r2SCAN+U gives AgCu2IrCl8 (P-1) a sizes of spin moments (with spin-orbit coupling, Ir) of 0.14 μB.
r2SCAN predicts that ZrTiPt₂Sn₂ (#6) has an electron mass (normal to the ab plane) of 1.2 m_e, an electron mass (along b) of 1.3 m_e and an electron mass (along a) of 1.3 m_e.
r2SCAN gives ScMgZnAl (#47) a mean Bader basin volume (Sc) of 12.5 Å³, a mean Bader basin volume (Mg) of 6.7 Å³, a mean Bader basin volume (Zn) of 25.9 Å³ and a mean Bader basin volume (Al) of 28.4 Å³.
r2SCAN+rVV10 predicts that BaAc₂I₈ (#12) has a formation energy of -1.85 eV per atom.
r2SCAN+rVV10 gives CsSnBrF2 (Cm) an electrons per atom (filled shells, Br 4p) of 5.6, a band centre from the valence band top (filled shells, Br 4p) of -1.33 eV, an electrons per atom (filled shells, F 2p) of 5.7 and a band centre from the valence band top (filled shells, F 2p) of -3.44 eV.
r2SCAN predicts that LiAsO3 (C2/c) has a mean Bader basin volume (Li) of 3.2 Å³, a mean Bader basin volume (As) of 7.8 Å³ and a mean Bader basin volume (O) of 15.7 Å³.
r2SCAN+U predicts that double perovskite Sr₂CrSbO₆ (#87) has a hole mass (in the ab plane) of 3.1 m_e and a hole mass (along c) of 15 m_e.
r2SCAN+rVV10 predicts that La₆RuBr₁₀ (#2) has an electron mass (at 12° from b) of 4.0 m_e, an electron mass (at 2° from a) of 6.3 m_e and an electron mass (at 6° from the normal to the ab plane) of 16 m_e.
r2SCAN + SOC gives BaSr₂GaO₄F (#140) a valence spin splitting of 0.00 meV, a valence spin splitting coefficient α of 0.00 eV Å, a conduction spin splitting of 0.00 meV and a conduction spin splitting coefficient α of 0.00 eV Å.
HSE06 predicts that RbK2AgF4 (Cmcm) has a theoretical least direct gap of 4.57 eV and a theoretical band gap with spin-orbit coupling of 4.49 eV.
r2SCAN predicts that MgZrNi₄ (#216) has a shear modulus of 77.5 GPa, a Young's modulus of 201 GPa, a Poisson ratio of 0.30, a density of 7.39 g/cm³, a hydrostatic bulk modulus of 167 GPa and a universal anisotropy index of 0.28.
r2SCAN gives CuMg4O5 (C2/m) a gap slope with pressure of -16.0 meV/GPa, a theoretical gap slope with log volume of 2.46 eV, a theoretical least direct gap slope with log volume of 2.07 eV, a log moment slope with log volume of -0.12 and a hydrostatic bulk modulus of 154 GPa.
r2SCAN+rVV10 predicts that CsRbPtS2 (Imm2) has an energy above hull of 10 meV/atom, a cohesive energy of 3.88 eV/atom, a density of 5.83 g/cm³ and a formation energy with spin-orbit coupling of -1.095 eV/atom.
r2SCAN gives Sc₂CuAuC (#123) a resistivity times mean free path along worst axis of 11.7 ×10⁻¹⁶ Ω m².
r2SCAN gives SrPtZn₂ (#63) a quadrupole coupling size (Zn) of 16.8 MHz and a highest NQR line (Zn) of 4.91 MHz.
r2SCAN predicts that SrCaSiO₄ (#11) has a bulk over shear modulus of 2.29, a longitudinal sound speed of 5.64 km/s, a transverse sound speed of 2.97 km/s, a mean sound speed of 3.32 km/s, a Debye temperature of 410 K and a minimum lattice thermal conductivity of 1.1 W/(m K).